Calculated properties

DFT-PBEsol predicts that HfZr3C4 (P4/mmm) (-1% biaxial strain in the (001) plane) has an εzz (z normal to the (001) plane) of 0.426 %.